According to MACE-MPA-0 (machine-learned potential), Li₂Au₃Cl₆ (space group C2/m, no. 12) (at 4.5 GPa) has a mean atomic volume of 20.5 Å³ per atom. At the PBEsol level, a sheet of Hf2SSe3 (+3% biaxial strain in its plane) shows an electron affinity of 5.06 eV. According to MACE-MPA-0 (machine-learned potential), ordered Mg₀.₅Zn₀.₅O (space group P3m1, no. 156) has a C44 of 40.91 GPa, an isotropic Poisson ratio (VRH) of 0.345, a longitudinal sound velocity v_l (polycrystalline) of 6.678 km s⁻¹, a shear sound speed (polycrystalline) of 3.244 km s⁻¹ and a Debye temperature from elastic constants of 470.7 K. At the PBE level, NbW (space group Cmmm) shows a D(E) averaged from about 0.2 eV below to about 0.2 eV above E_F of 0.675 states/eV per atom. According to PBE, ordered Si₀.₅Ge₂.₅Sb₄ (space group Pm, no. 6) has a D(E) averaged from about 0.4 eV below to about 0.4 eV above E_F of 0.364 states/eV per atom. At the MACE-MPA-0+D3(BJ) (machine-learned potential) level, α-LiGaO2 (space group R-3m) (+2.4% uniaxial strain along [11-20], other dimensions held) shows an E(ε) − E(0) of 4.975 meV atom⁻¹ and a uniaxial stress σ (positive in tension) of 7.329 GPa. According to LDA, Ge2SSe (space group R3m) has a mean atomic volume of 20.1 Å³ per atom. According to PBE, Hf2SnSiO8 (space group Cmm2) has a harmonic mean of the directional hole effective masses of 2.036 m_0.